IrCoGeSi (P21) by MACE-MPA-0 (machine-learned potential) => formation enthalpy -0.38 eV atom⁻¹
ordered Sc0.5Al0.5N (R3m, No. 160), Al_i×, 28-atom host supercell, chemical potentials taken from the elemental phases by MACE-MPA-0 (machine-learned potential) => defect formation enthalpy ΔHf 1.86 eV
silver gallium oxide (P3m1, No. 156) by PBE => elastic tensor component C33 181.9 GPa, elastic tensor component C44 12.61 GPa, Voigt-Reuss-Hill Poisson ratio ν_VRH 0.393, polycrystalline longitudinal sound velocity 4.292 km/s, speed of sound (shear waves, polycrystal) 1.802 km/s, elastic-constant Debye temperature TD 252.0 K
WMoS2Se2 (Cm, No. 8), two-dimensional crystal, 1-layer by r2SCAN+D3(BJ) => cleaving energy 0.43 J m⁻²
(0001) hcp magnesium surface, film 10.3 angstroms in thickness by rSCAN (remark: doubtful: it includes the strain energy of another functional's geometry) => surface energy σ 0.54 J m⁻²; vs lab value: Mg (P63/mmc): mean surface energy = 0.79 J/m²
(1 1 0) tantalum carbide surface (F-43m, No. 216), film 8.5 angstroms in thickness by PBEsol => work function Φ 4.21 eV; vs lab value: TaC (Fm-3m): work function = 3.7 eV (in vacuum, approximate)
ordered Hf0.5Zr0.5S2 (C2/m, No. 12), two-dimensional crystal, 2-layer by PBE+D3(BJ) => valence band maximum below the vacuum level 6.33 eV
(1 0 0) RuNiGe2 surface (P21, No. 4), film 4.8 angstroms in thickness by PBE => work function Φ 4.46 eV
SeS (P4/mmm) by PBE => density of states N(E) averaged over approximately EF ± 0.4 eV 0.526 states/eV per atom, mixing enthalpy (reference states: S and Se, both in space group Cmmm) 5.474 meV/atom
(11-20) ordered Cd0.5Zn0.5O surface (P3m1, No. 156), film 8.4 angstroms in thickness by MACE-MPA-0 (machine-learned potential) => surface energy σ 0.60 J m⁻²
indium antimonide, H_i×, 32-site supercell, μ_Sb at the Sb-rich limit by PET-MAD-S 1.6 (machine-learned potential) => defect formation enthalpy ΔHf 1.01 eV
TaTi3 (Fm-3m, No. 225) by PBE => average volume per atom 17.4 Å3/atom
Ga2S2Te (I41md, No. 109), Ga_i×, 30-atom host supercell, chemical potentials taken from the elemental phases by PBEsol => defect formation enthalpy ΔHf 1.77 eV
ordered Ga0.6Al0.4P (Cm, No. 8), Vac_P× (site 2 of 5), 30-atom supercell by PBE (remark: doubtful: the moment doesn't fit the electron count, so bands are partly filled on this k-mesh) => net μ_spin per cell 0.875 Bohr magnetons, largest local spin magnetic moment μ_spin 0.060 Bohr magnetons
(0 1 0) monoclinic tantalum ditelluride surface (C2/m, No. 12), film 7.2 angstroms in thickness by PBEsol => average nearest-neighbor distance 2.640 Å, separation of the film's two opposite outermost atomic planes 6.396 Å, min. internuclear distance 2.582 Å
TaZrCN (P4/mmm, No. 123) by PBEsol => density of states N(E) averaged over approximately EF ± 0.4 eV 0.324 states/eV per atom